- (110) facet of MgF2, reaction Mg* + 2 F* + 2 HI(g) → Mg vacancy + MgI2(g) + 2 HF(g) at a top Mg atom (originally bonded to 5 F), cell area 1.58 nm²: ωB97M-V//r2SCAN+rVV10 (remark: r2SCAN+rVV10 missed its lab check on which materials etch) overall reaction energy per atom removed 5.40 eV
- α-Ga2O3:Ce (R-3c) with Ce_Ga on 3.12% of Ga sites, 1.3×10²¹ cm⁻³, periodically repeated neutral dopants, lattice constants fixed at the undoped r2SCAN values, no SOC: HSE06 on r2SCAN geometries (remark: not checked against measurements) magnetic moment per dopant 1 μB, magnetic moment on Ce 0.93 μB, magnetic moment on Ce's neighbors -0.02 μB
- amorphous Ga-Zn oxide (Ga:Zn = 1:2), O atom (neighbours Ga at 1.87 Å (which has 4 O), Ga at 1.88 Å (4 O), Ga at 1.91 Å (4 O)), defect-free, quenched sample 3: HSE06 ΔSCF on r2SCAN geometries (remark: not checked against measurements; a learned potential made the glass) core-level O 1s binding-energy shift (relative to its element's mean in the defect-free film) 1.09 eV
- hydroxylated anatase TiO2(001), with 4.7 terminal OH per nm², C atom (in C11H18OTi; bonded to 3 C and Ti; one of 5 alike) of the adsorbed product of the step O-H* + O-Ti(C5Me5)(OMe)2* → (O)2Ti(C5Me5)(OMe)* + MeOH (earlier: Ti(C5Me5)(OMe)3 binds at O-H and loses OMe as MeOH), coverage 0.78 per nm²: r2SCAN ΔSCF on r2SCAN+rVV10 geometries (remark: its lab check passed, but had no case like this; the real surface's full reconstruction is left out; the product may have lower forms) core-level C 1s binding energy (from the vacuum level of the adsorbate-free surface, calibrated to one measured line) 289.86 eV
- 2H-phase WS2 (P63/mmc) with 1% Sb-for-S substitution (dopant concentration 3.7×10²⁰ cm⁻³), neutral impurities arranged periodically in the bulk layered host, at the pure host's r2SCAN+rVV10 lattice constants: r2SCAN on r2SCAN+rVV10 geometries (remark: the same calculation in HSE06 missed its lab check) change from spin-orbit coupling in the optical effective mass (undoped host with as many holes in rigid bands) 0.0 %
- surface-hydroxylated α-Al2O3(0001) with bridge-bonded OH at an areal density of 15.3 nm⁻², band of the Al-O stretch of OH bonded to two Al (mixed with the bend of OH bonded to two Al; 2 modes per cell) at the reacting site before the step O-H* + O-Hf(OH)3* → (O)2Hf(OH)2* + H2O (earlier: HfCl4 binds at O-H and loses Cl as HCl, then H2O replaces the grafted group's Cl with OH, releasing HCl (three times)), simulation cell of 1.4 nm²: DFT (PBEsol) mean length of the stretching bonds 1.815 Å
- non-crystalline In–Ga–Zn oxide with [In]:[Ga]:[Zn] = 2:1:3, Zn atom (bonded to 4 O; 2.37 Å from the defect) at interstitial H (charge -1; as a hydroxyl; nearest metals Zn at 2.3 Å, Zn at 2.4 Å, Zn at 2.5 Å, Zn at 2.6 Å and In at 2.8 Å): LAK on r2SCAN geometries (remark: such values missed their lab check; a learned potential made the glass; metals trap two of the electrons, and in HSE06 such forms are almost never as stable as charge +1; includes a lasting rearrangement of the glass) quadrupole coupling C_Q of ⁶⁷Zn 25.6 MHz
- rutile GeO2 (P42/mnm), As on Ge's site next to interstitial H, charge 0, C1 symmetry: PBEsol at r2SCAN's lattice bond length H-O (at the defect) 1.006 Å, distance H···O (to the nearest acceptor that the defect's H faces) 1.825 Å